According to HSE, a complex of As at the Si position and Cl at the C position (As(Si)–Cl(C)) in 4H-silicon carbide (on the hexagonal C and hexagonal Si sites, magnetic moment 0 μB in the +2 charge state and 1 μB in the +1 state, metastable configuration at charge +2) (remark: depends on the cell's size; from an extrapolated curve; such barriers missed their lab check, and real ones can be far lower) has a classical thermal barrier for hole capture from the 1D configuration-coordinate model, starting charge state +1 of 1.28 eV. According to r2SCAN with half a core hole, an O atom (of a hydroxyl; neighbours Ga at 1.94 Å (which has 4 O), Zn at 2.19 Å (5 O), Zn at 2.31 Å (4 O); H at 0.973 Å; 0.97 Å from the defect) at interstitial H (charge +1; as a hydroxyl; nearest metals Zn at 2.4 Å, Ga at 2.5 Å, In at 2.7 Å, Zn at 2.8 Å and Ga at 3.1 Å) in amorphous In-Ga-Zn-O (In:Ga:Zn = 2:1:1) (broadening of 1 eV, energy axis shifted so the ZnO peak matches experiment) (remark: such values missed their lab check; a learned potential made the glass) has an O K-edge onset energy (σ = 0.25 Mb) of 534.56 eV, an O K-edge absorption centroid position in the 528–548 eV window of 539.83 eV and an energy of the absorption maximum in the single-peaked O K-edge spectrum of 537.5 eV. At the HSE level, a complex of C at the O position and C at the O position (C(O)–C(O)) in sapphire (alumina) (charge -1, spin 1/2, about C1 symmetry, nucleus: O with 4 Al at 1.83 to 2.10 Å, 3.56 Å from the atom with the most spin) shows a ¹⁷O A-tensor eigenvalue of smallest magnitude of -8.14 MHz, a ¹⁷O A-tensor eigenvalue of intermediate magnitude of -8.30 MHz, a ¹⁷O A-tensor eigenvalue of largest magnitude of -13.9 MHz and a core-polarisation term of the isotropic ¹⁷O HFCC of 1.27 MHz. According to r²SCAN, an O atom (bonded to 3 Ga; 3.91 Å from the defect) at interstitial H (charge -1; as a hydroxyl; nearest metals Ga at 2.5 Å, Ga at 2.5 Å, Ga at 2.8 Å, Ga at 2.9 Å and Ga at 3.1 Å) in Ga₂O₃ (amorphous) (remark: not checked against measurements; a learned potential made the glass; metals trap two of the electrons; without the cell's charged background, about 0.2 eV higher per unit of positive charge; with the core hole its sign may differ) has an initial-state O 1s core-level binding energy shift relative to the O average in the defect-free film of -0.20 eV and an O 1s BE shift (initial state only, same atom, defective minus pristine) of -0.37 eV. According to transition-state theory on RPBE//r2SCAN+rVV10, the etch step (*Ge)(*Si)GeCl2 → the surface without it + GeCl2(g) (GeCl2 leaving; once the site has reacted with 1 HCl) on dimerized Si₀.₅Ge₀.₅(100)-(2×1) with all dimer atoms singly capped by chlorine (at the Ge that starts bonded to Cl at 2.17, Cl at 2.18, Si at 2.41 and Ge at 2.45 Å, whose 2.41 Å bond breaks, whose 2.45 Å bond breaks, 1.22 nm² cell) (remark: r2SCAN+rVV10 missed its lab check on barriers; includes the strain of a crowded layer; one random arrangement of the alloy) has a decadic logarithm of the rate coefficient in s⁻¹ for passage over the barrier at 25 °C of -5.5, a decadic logarithm of the rate coefficient in s⁻¹ for passage over the barrier at 250 °C of 2.7 and a decadic logarithm of the rate coefficient in s⁻¹ for passage over the barrier at 600 °C of 7.0. At the HSE06 on r2SCAN geometries level, an O atom (bonded to 2 In and 1 Zn at 2.00 to 2.20 Å) in amorphous In-Ga-Zn-O (In:Ga:Zn = 5:1:3) (non-defective cell, melt-quench realization 6) (remark: such values missed their lab check; a learned potential made the glass) shows a ¹⁷O quadrupolar coupling constant C_Q of 3.21 MHz. At the r²SCAN level, an Ti atom inserted into amorphous HfSiO₄ (defect charge +1, EF at mid-gap, mean over cells (lowest-energy site in each)) (remark: not checked against measurements; a learned potential made the glass; charge or spin leaves the guest in some cells) shows a dissolution energy relative to bulk Ti of -0.46 eV and a solution energy relative to an isolated Ti atom of -5.10 eV. According to r²SCAN, a complex of F at the O position and H in an interstitial position (F(O)–Hᵢ) in wurtzite zinc oxide (M_tot = 1 μ_B at q = +1, M_tot = 0 μ_B at q = 0) (remark: one charge is never the lowest (negative U); the pair isn't bound at some charges; such energies were too low in their lab check) has a vertical luminescence energy for conduction-band electron capture, initial defect charge +1 of 0.13 eV and a vertical optical transition energy for hole ionization at q = +1 of 1.13 eV. At the CCSD(T)//ωB97X-D3(BJ) level, the gas-phase ion-pair formation e⁻ + Mg(EtCp)(OH) → Mg(EtCp)⁺ + OH⁻ + e⁻ (remark: not checked against measurements) shows a thermochemical reaction threshold ΔE(0 K) of 9.36 eV. At the HSE06 on r2SCAN geometries level, a Ga atom (bonded to 4 O at 1.82 to 1.88 Å) (the lower in coupling of 2 such) in amorphous Ga-Zn oxide (Ga:Zn = 5:1) (defect-free, quenched sample 3) (remark: such values missed their lab check; a learned potential made the glass) shows a C_Q(⁷¹Ga) of -21.2 MHz. According to transition-state theory with Eckart tunneling on r2SCAN-D4//ωB97X-D3(BJ), the gas-phase protolysis Cu(acac)2 + (CH3)2NNH2 → Cu(CH3N(CH3)NH)(acac) + Hacac (Hacac: acetylacetone (enol), acac: acetylacetonate) (remark: the same calculation in ωB97M-V missed its lab check on rates) has a common logarithm of the high-pressure limiting rate coefficient in cm³ molecule⁻¹ s⁻¹ at 100 °C of -19.5, a common logarithm of the high-pressure limiting rate coefficient in cm³ molecule⁻¹ s⁻¹ at 200 °C of -18.6, a common logarithm of the high-pressure limiting rate coefficient in cm³ molecule⁻¹ s⁻¹ at 300 °C of -18.0 and a common logarithm of the high-pressure limiting rate coefficient in cm³ molecule⁻¹ s⁻¹ at 400 °C of -17.5. At the PBE0-D3(BJ) on r2SCAN+rVV10 geometries level, the reaction Ge-Se + H2S → Ge-SH + H-Se of one molecule with one Ge-Se bond in amorphous phase of GeSe₂ (one scissile bond of 2.4 Å selected for a low-lying transition state, with 4 Se around the target Ge and 2 Ge around the leaving Se, whose other bond is at 81° to it) (remark: a learned potential made the glass) shows a calculated zone-centre energy gap of the cell prior to the molecule's arrival of 2.25 eV, a calculated zone-centre energy gap of the cell before the neighbouring molecule reacts of 2.25 eV, a calculated transition-state band gap at Γ of 2.25 eV and a calculated supercell band gap at Γ in the product state of 2.29 eV. According to r²SCAN, Co in an interstitial position (Coᵢ) in cubic Mg1 Se4 Zn3 in P4̄3m (atomically ordered alloy) (remark: a lower state may be missing) has a number of unpaired electrons in the +2 charge state of 3, a number of unpaired electrons in the +1 charge state of 2, a number of unpaired electrons in the 0 charge state of 1, a m_loc(Co), q = +2, PAW-sphere projection of 2.37 μB, a m_loc(Co), q = +1, PAW-sphere projection of 1.88 μB and a m_loc(Co), q = 0, PAW-sphere projection of 1.22 μB. According to G0W0@ωB97X-D3(BJ)//ωB97X-D3(BJ), gaseous α-terpinene (name: 1-isopropyl-4-methyl-1,3-cyclohexadiene) has an IE of occupied level 13, numbered from the top with degenerate levels merged of 15.0 eV, an IE of occupied level 14, numbered from the top with degenerate levels merged of 15.1 eV, an IE of occupied level 15, numbered from the top with degenerate levels merged of 15.5 eV, an IE of occupied level 16, numbered from the top with degenerate levels merged of 16.1 eV, an IE of occupied level 17, numbered from the top with degenerate levels merged of 16.3 eV and an IE of occupied level 18, numbered from the top with degenerate levels merged of 18.1 eV. At the rev-vdW-DF2 level, the elementary step CH₂CHCH₂* + * → CH₂CHCH* + H* on Ni₂Al₃(101̄1) with Al termination (remark: this method missed its lab check) shows an activation energy from the adsorbed reactant of 1.32 eV. At the r2SCAN molecular dynamics level, the recoil ejection of F from the surface of HF-treated Si(111) (starting termination of one H per top Si, uptake of 1.7 HF per nm²) (4.324 eV primary knock-on atom F, 0.10 Å deeper than the outermost atom, 1 F–Si bond to the slab, directed along the normal toward vacuum, 1.15 nm² cell, 0 K, one simulation) (remark: may be off, as the trajectory didn't conserve energy well) shows a ΔE_pot at 8.28 fs of 0.66 eV, a ΔE_pot at 17.27 fs of 1.49 eV, a ΔE_pot at 35.27 fs of 1.76 eV, a ΔE_pot at 56.27 fs of 2.88 eV, a ΔE_pot at 101.27 fs of 3.51 eV and a ΔE_pot at 218.27 fs of 3.52 eV. According to PBEsol ΔSCF on HSE06 geometries, an O atom (bonded to 2 Al at 1.72 to 1.76 Å with an angle of 139°; 5.2 Å from the defect's centre; 5.5 Å into the amorphous Al2O3 from the interface) at an O vacancy (charge 0; 3.0 Å into the amorphous Al2O3 from the interface) in a stack of amorphous Al₂O₃ with an amorphous ZrO₂ overlayer (remark: atoms' shifts narrowly missed their lab check; one small model of the interface) has an O 1s core-level shift relative to the same atom in the defect-free structure of 0.42 eV, an initial-state part of the defect-induced O 1s BE shift (same atom, with vs. without the defect) of 0.44 eV and a final-state contribution to the O 1s core-level shift relative to the same atom without the defect of -0.02 eV. According to RPBE//rev-vdW-DF2, CH₂OH on Ir(211) in the presence of preadsorbed EtCp (1.6 ligands/nm²) (A = 1.82 nm²) (remark: the same calculation in rev-vdW-DF2 missed its lab check on clean surfaces; an adsorbed state may be short-lived; the clean surface's cell may differ in width) has a change in adsorbate binding energy from the clean surface (positive = weakened, negative = strengthened) of 0.24 eV. At the r2SCAN ΔSCF on r2SCAN+rVV10 geometries level, a surface Si atom (bonded to Si and 4 Ti, and to Mo of the adsorbate; 0.1 Å below the adsorbate-free surface's top heavy atom; one of 2 alike) beside intact adsorbed MoCl5 on bare C54-TiSi2(001) (coverage 0.64 per nm²) (remark: its lab check passed, but had no case like this; the thin slab distorts; the surface is metastable, as it has a lower form; at best metastable, as a reacted form is lower) shows a Si 2p3/2 BE (vs. EF, one-point calibration to experiment) of 99.19 eV, a ΔBE(Si 2p3/2) vs. the substrate peak of 0.21 eV, a Si 2p3/2 XPS shift due to initial-state effects, measured from the substrate's own peak of 0.20 eV and a Si 2p3/2 final-state shift vs. the substrate line of 0.01 eV. According to rev-vdW-DF2//r2SCAN+rVV10, the reaction NH3(g) → N(surface) + 3/2 H2(g) on initially bare W(110), after adsorbing 1.2 N per nm² (0.85 nm² cell) (remark: r2SCAN+rVV10 missed its lab check) has an avg. reaction energy, zero to current coverage of -1.11 eV. At the LAK on r2SCAN geometries level, an O atom (bonded to 3 Ga and 1 Zn; 3.06 Å from the defect) at an O vacancy (charge +2; the missing O was bonded to 2 Ga and 1 Zn; nearest metals Ga at 2.5 Å, Zn at 2.7 Å, Ga at 2.7 Å, Ga at 2.9 Å and Ga at 3.1 Å) in amorphous In-Ga-Zn-O (In:Ga:Zn = 1:2:1) (remark: such values missed their lab check; a learned potential made the glass) shows a ¹⁷O quadrupolar coupling constant C_Q of 3.00 MHz. According to HSE06 ΔSCF on r2SCAN+rVV10 geometries, a Cl atom (bonded to Sn, and to Hf of the surface; Cl-Sn 2.57 Å, Cl-surface Hf 2.64 Å) of intact adsorbed SnCl4 on hydroxylated (1̄11) face of monoclinic-phase HfO₂ bearing 2.3 terminal and 2.3 bridging OH groups per square nanometer (coverage 0.76 × 10¹⁴ cm⁻²) (remark: not checked against measurements; a bond of the surface opens) has a Cl 2p3/2 binding energy shift relative to Cl bonded to Sn in gas-phase SnCl₄ of -2.25 eV. According to PBEsol on HSE06 geometries, Ga on P's site in zinc-blende InP in F-43m (charge -1, spin 1/2, about C1 symmetry, nucleus: Ga with 4 In at 2.52 to 2.68 Å, part of the defect and with the most spin) (remark: the isotropic part lacks core polarization) has an isotropic hf interaction constant a of ⁶⁹Ga of -6.22 MHz and a dipolar hyperfine coupling T(⁶⁹Ga) (A∥ = A_iso + 2T) of 71.1 MHz. At the PBE0-D3(BJ) on r2SCAN+rVV10 geometries level, the reaction Si-O + H2 → Si-H + H-O of one molecule with one Si-O bond in amorphous phase of Hf₂Si₂O₅N₂ (for one representative 1.63 Å Si–O bond, attacked Si coordinated by 1 O and 3 N, leaving O by 2 Si, Si–O–Si angle 132°) (remark: not checked against measurements; a learned potential made the glass; the search is unsure in glasses with a metal) shows an insertion energy of the intact molecule from the gas phase to a site beside the bond in the empty glass of -0.25 eV.